glassy InGaZnO4, O atom (neighbours Ga at 1.85 Å (which has 4 O), Ga at 1.89 Å (4 O), Zn at 1.93 Å (4 O); 3.27 Å from the defect) at an O vacancy (charge +2; the missing O was bonded to 2 In and 1 Zn; nearest metals In at 2.2 Å, Ga at 2.4 Å, Zn at 2.7 Å, Ga at 3.0 Å and In at 3.0 Å), 1 eV broadening, energies calibrated against the measured ZnO peak by LAK with a full core hole on r²SCAN geometries (remark: not checked against measurements; a learned potential made the glass) => absorption cross-section at the only O K-edge peak 1.20 Mb